First-principles data

amorphous Ga-Zn oxide (Ga:Zn = 1:1), O atom (bonded to 2 Ga and 1 Zn at 1.85 to 2.00 Å), defect-free, quenched sample 8 by LAK on r2SCAN geometries (remark: such values missed their lab check; a learned potential made the glass) → ¹⁷O quadrupolar coupling constant C_Q 5.01 MHz
hydroxylated monoclinic HfO$_{2}$(-111), with 2.3 terminal OH and 2.3 bridging OH per nm², reaction O-H* + O-ZrCl3* → (O)2ZrCl2* + HCl (later ligand exchange; following O-H* + ZrCl4 → O-ZrCl3* + HCl; the grafted Zr is bonded to two O and one OH of the surface), in-plane supercell area of 1.31 nm² by transition-state theory on RPBE//r2SCAN+rVV10 (remark: r2SCAN+rVV10 missed its lab check on barriers; a lower path may exist) → decimal log of the per-second rate constant for surmounting the reaction barrier at 100 °C -4.0, decimal log of the per-second rate constant for surmounting the reaction barrier at 200 °C -0.3, decimal log of the per-second rate constant for surmounting the reaction barrier at 300 °C 2.1, decimal log of the per-second rate constant for surmounting the reaction barrier at 400 °C 3.8
monoclinic zirconia (P2$_{1}$/c), $\mathrm{Al_{Zr}}$–$\mathrm{N_{O}}$ center, charge +1, spin 1/2, on the O site with 3 Zr at a mean 2.09 Å, about C1 symmetry, nucleus: Zr with 7 O at 2.01 to 2.37 Å, 2.97 Å from the atom with the most spin by r2SCAN on HSE06 geometries (remark: this charge is never the stable one; the isotropic part is numerically unsure by about 3 MHz; the isotropic part lacks core polarization; in a test radical the isotropic part was over 25% off the all-electron value) → isotropic component of the ⁹¹Zr hyperfine tensor -4.71 MHz
a-SiO$_{2}$ surface, OH coverage 4.1 nm⁻², reaction O-H* + O-B(OH)2* → (O)2B(OH)* + H2O (condensation; following O-H* + BCl3 → O-BCl2* + HCl and then O-BCl2* + H2O → O-BCl(OH)* + HCl and then O-BCl(OH)* + H2O → O-B(OH)2* + HCl; the grafted B is bonded to one O of the surface), A = 1.45 nm² per surface cell by RPBE//r2SCAN+rVV10 (remark: not checked against measurements; one patch of a glass that a learned potential made) → energy change of reaction, final state = separated products -0.15 eV, E$_{rxn}$ to the isolated products, best site sampled -0.15 eV, energy change of reaction up to the adsorbed products -0.15 eV, desorption energy E$_{des}$ (gaseous product) 0.00 eV
ordered In$_{0.5}$Al$_{0.5}$P (P-4m2), $\mathrm{Au_{i}}$ defect by DD-RSH-CAM → r$_{min}$(Au–P), charge state q = +1 2.36 Å, r$_{min}$(Au–P), charge state q = 0 2.30 Å, r$_{min}$(Au–P), charge state q = -1 2.30 Å
zincblende zinc sulfide, $\mathrm{W_{Zn}}$ defect by r2SCAN with HSE06 band edges (remark: spin-orbit coupling matters here, and is left out; less sure for a partly filled d or f shell; a charge may not be stable; an unsure finite-size correction; the host's gap may be too narrow) → (+3/+2) triple donor level above the valence band 0.01 eV, (+3/+2) triple donor level below the conduction band 3.36 eV
wurtzite aluminum nitride (P6$_{3}$mc), $\mathrm{Pd_{Al}}$ defect, net spin moment: 3 μB for charge 0, 2 μB for charge -1 by DD-r2SCAN (remark: such barriers missed their lab check, and real ones can be far lower) → activation barrier for capture of a hole at charge -1, Marcus model 2.35 eV
the reaction Ni(dmap)2* → Ni(CH3N(CH3)CH2C(CH3)O)(dmap)* + H* on Al/Ni-terminated NiAl(110) precovered with 1.8 dmap per nm², 1.64 nm² cell, dmap: 1-dimethylamino-2-propoxide by harmonic transition-state theory on rev-vdW-DF2 (remark: this method missed its lab check on clean surfaces' barriers; the barrier may be too high, as the path starts above the reactants' lowest state; the layer rearranges into a higher form than its reference, and a lower one may exist; the search may have missed a lower arrangement of the layer; may be too fast, as any rise to the separated fragments isn't counted) → log10 of the rate constant of the forward reaction in s⁻¹ at 200 °C -1.9, log10 of the rate constant of the forward reaction in s⁻¹ at 300 °C 0.8, log10 of the rate constant of the forward reaction in s⁻¹ at 400 °C 2.6, common logarithm of the reaction probability per surface collision from the gas phase at 300 °C, layer blocking not included -11.1
amorphous In-Ga-Zn oxide (In:Ga:Zn = 5:1:6), O atom (bonded to 2 In and 2 Zn; 3.03 Å from the defect) at an O vacancy holding one H (charge -1; as H on metal; the missing O was bonded to 3 In and 1 Zn; nearest metals Zn at 1.7 Å, In at 1.9 Å, In at 2.7 Å, Zn at 3.1 Å and In at 3.2 Å) by DFT (r2SCAN) (remark: not checked against measurements; a learned potential made the glass; metals trap two of the electrons, and in HSE06 such forms are almost never as stable as charge +1; without the cell's charged background, about 0.2 eV higher per unit of positive charge; with the core hole its sign may differ) → initial-state O 1s core-level binding energy shift relative to the O average in the defect-free film -0.08 eV, initial-state O 1s core-level binding energy shift relative to the same atom in the defect-free structure -0.21 eV
the reaction Ni(tmeda)Cl2(g) + 8/3 SiH3CH3(g) → NiSi2(s) + tmeda(g) + 2/3 SiHCl3(g) + 4/3 C2H4(g) + 5 H2(g), tmeda: tetramethylethylenediamine by rev-vdW-DF2 (remark: this method missed its lab check, putting depositions too far uphill) → reaction energy (electronic) 0.09 eV, reaction free energy at 200 °C with each gas at 1 bar -2.85 eV, reaction free energy at 300 °C with each gas at 1 bar -3.36 eV, reaction free energy at 400 °C with each gas at 1 bar -3.87 eV
Si at the Σ9 (111)/(-1-15)[1-10] asymmetric tilt grain boundary in fcc Cu, one solute atom per 1.00 nm² by DFT (r2SCAN) (remark: not checked against measurements) → surface binding energy of the solute relative to a substitutional site in bulk Cu, negative for binding, for the site inherited from the cleaved boundary -0.36 eV
SiH4 adsorbed on Si-terminated C54-TiSi2(111) precovered with 10.3 CH3 per nm², 1.36 nm² cell by r2SCAN+rVV10//rev-vdW-DF2 (remark: the same calculation in rev-vdW-DF2 missed its lab check on clean surfaces; the surface itself rearranges; the layer has a lower arrangement that the search missed; may include a further rebuilding of the surface) → E$_{ads}$ (negative if bound) -0.22 eV
hafnium nitride (Fm-3m), shear plane (111), shear direction [11-2], remaining stresses zero by DFT (r2SCAN) (remark: past the first instability in r2SCAN) → Hf-N bond length (most elongated bond of this type) under a shear strain of 49% 2.716 Å
In-Zn-O in the amorphous phase (In:Zn at. ratio 1:5), Zn atom (bonded to 5 O; to 4 O without the defect; 2.57 Å from the defect) at an O vacancy holding two H (charge +2; as one H on metal and a hydroxyl; the missing O was bonded to 2 In and 2 Zn; nearest metals Zn at 1.9 Å, Zn at 1.9 Å, In at 2.6 Å, In at 2.9 Å and Zn at 3.3 Å) by DFT (r2SCAN) (remark: not checked against measurements; a learned potential made the glass; without the cell's charged background, about 0.2 eV higher per unit of positive charge; with the core hole its sign may differ) → initial-state Zn 1s core-level binding energy shift relative to the Zn average in the defect-free film -0.16 eV, initial-state Zn 1s core-level binding energy shift relative to the same atom in the defect-free structure 0.07 eV
C dangling bond (backed by three C, a C on a Si site of the top layer) with added O near the interface of SiO2 on the polar faces of 4H-SiC (model 4), depth 1.1 Å in the 4H-SiC, SiO$_{2}$ on Si-face (0001), interface 1 by HISS (remark: one site in one model; the site was built around H, so may be tight; a lower structure may be missing; the defect moves or rebonds away from this site; not checked against measurements) → energy change on passivation with the atomic chemical potential set by O$_{2}$ molecules and the Fermi level at the center of the 4H-SiC bandgap (negative if energy is released) -1.84 eV, passivation reaction energy (negative if exothermic) from H2O, releasing H2 (Fermi level at mid-gap of 4H-SiC) 0.92 eV
WC (P-6m2), S migration by the interstitial mechanism, at rest S takes a site of C and pushes that atom out, in the fastest direction, within the (001) plane, under 1 bar of S2, as if the solution stayed dilute and no compound formed by r2SCAN+rVV10 + harmonic transition-state theory on rescaled r2SCAN geometries and vibrations (remark: not checked against measurements; the small cell strains the saddle, raising its energy; a lower path may have been missed) → log10 permeability in atoms/(m·s) at 100 °C -110.5, log10 permeability in atoms/(m·s) at 400 °C -53.5, log10 permeability in atoms/(m·s) at 800 °C -27.1
Al$_{2}$O$_{3}$ (amorphous) on Ga$_{2}$O$_{3}$(-201) (β phase), Ga atom (bonded to 5 O at 1.90 to 2.08 Å; 2.1 Å from the defect's centre; 7.0 Å into the β-Ga2O3 from the other interface) at an O vacancy (charge 0; 6.0 Å into the β-Ga2O3 from the interface) in a stack by HSE06 ΔSCF (remark: atoms' shifts narrowly missed their lab check; one small model of the interface; the glass has partly ordered) → ΔE$_{B}$(Ga 2p) relative to the mean line in defect-free β-Ga$_{2}$O$_{3}$ 0.00 eV
the reaction Rh(acac)3* + H* → Rh(acac)2* + Hacac* on Rh(211) precovered with 10.1 H per nm², 1.78 nm² cell, Hacac: acetylacetone (enol), acac: acetylacetonate by rev-vdW-DF2 (remark: this method missed its lab check on clean surfaces' barriers; the barrier may be too low, as DFT didn't follow the whole path; a lower path may have been missed; only an estimate, as no saddle converged) → activation energy relative to the separately adsorbed reactants 1.86 eV
lead zirconate (Pbam), $\mathrm{K_{Zr}}$ defect by DFT (r2SCAN) (remark: this charge state isn't settled) → Bader charge of the K atom in charge state +3 0.82 e, Bader charge of the K atom in charge state +1 0.81 e, Bader charge of the K atom in charge state -3 0.79 e
bixbyite indium oxide, $\mathrm{Mg_{In}}$–$\mathrm{Si_{In}}$ center, charge +1, spin 1/2, on the In site with 6 O at a mean 2.18 Å and the In site with 6 O at a mean 2.19 Å, about C1 symmetry, nucleus: In with 6 O at 2.13 to 2.34 Å, 2.13 Å from the atom with the most spin by DD-PBE0 on HSE06 geometries (remark: a lower, rearranged state exists) → quadrupolar coupling constant C$_{Q}$ of ¹¹⁵In 74.1 MHz, site spin magnetisation (Voronoi-cell integration) -0.009 electrons
pristine MgO(100), C atom (in C2H6Al; bonded to 3 H and Al; one of 2 alike) of the adsorbed product of the step AlMe3 → AlMe2* + Me*, adsorbed at a surface density of 0.71 × 10¹⁴ per cm² by PBEsol ΔSCF on r2SCAN+rVV10 geometries (remark: its lab check passed, but had no case like this; the product may have lower forms) → C 1s core-level binding energy (CLBE, from the surface's pre-adsorption vacuum level, aligned to one measured peak) 287.72 eV
LiF (100), ligand transfer F* + SiFCl3 → Cl* + SiF2Cl2, which hands Cl to a top Li atom (originally bonded to 5 F), surface area of 1.18 nm² per cell by transition-state theory on ωB97M-V//r2SCAN+rVV10 (remark: r2SCAN+rVV10 missed its lab check on barriers; a lower path may exist; the saddle may be that of another motion) → log10 r (r in s⁻¹ per free site) from the gas phase at 1 Torr, 150 °C -5.8, log10 r (r in s⁻¹ per free site) from the gas phase at 1 Torr, 250 °C -4.6, log10 r (r in s⁻¹ per free site) from the gas phase at 1 Torr, 350 °C -3.7, log10 k (k in s⁻¹) at 150 °C, starting from the adsorbed state 1.5, log10 k (k in s⁻¹) at 250 °C, starting from the adsorbed state 3.4, log10 k (k in s⁻¹) at 350 °C, starting from the adsorbed state 4.8
amorphous multicomponent oxide with In, Ga and Zn cations in a mole ratio of 1:3:6, O atom (bonded to 1 In, 1 Ga and 2 Zn; 3.90 Å from the defect) at interstitial H (charge +1; as a hydroxyl; nearest metals Zn at 2.5 Å, Zn at 2.5 Å, Zn at 2.6 Å, Ga at 3.1 Å and In at 3.6 Å) by DFT (r2SCAN) (remark: not checked against measurements; a learned potential made the glass; includes a lasting rearrangement of the glass; without the cell's charged background, about 0.2 eV higher per unit of positive charge; with the core hole its sign may differ) → initial-state O 1s core-level binding energy shift relative to the O average in the defect-free film 0.13 eV, initial-state O 1s core-level binding energy shift relative to the same atom in the defect-free structure 0.02 eV
H-terminated Si(001)-(2×1) except at the reaction site, reaction GeH3SiH3(g) → GeH2SiH3* + H* (dissociative adsorption) at neighbouring atoms of two dimers in one row (bare Si and bare Si), A = 2.36 nm² per surface cell by RPBE//r2SCAN+rVV10 (remark: r2SCAN+rVV10 missed its lab check on barriers) → activation barrier from the adsorbed state -0.09 eV, apparent barrier referenced to separated reactants 0.01 eV, ΔE‡_rev 2.08 eV, overall energy barrier (largest rise from any state to a later one) 0.10 eV